We ran r²SCAN on the calcium-ferrite-type CaCo2O4(1 0 0) surface (non-spin-polarized) and found that its ionization energy is 1.8 eV. We ran r2SCAN+rVV10 on the NiHfCl6(0001) surface in P-31c and found that its ionization energy is 7.8 eV. When the CeB2O4Cl(0 0 1) surface in P-1 is calculated with r2SCAN+rVV10, the ionization energy is 5.6 eV. When the Mg2SbN3(1 3 1) surface in C2/m is calculated with r²SCAN, the ionization energy is 4.8 eV.